Simulation summary

Crystal & Space group & Functional & Average Na Bader charge [e] & Average Ti Bader charge [e] & Average P Bader charge [e] & Average O Bader charge [e] & Average F Bader charge [e] \\
\hline
Na3Ti2O2(PO4)2F & Fmm2 & r2SCAN meta-GGA & 0.90 & 2.35 & 3.89 & -1.44 & -0.81 \\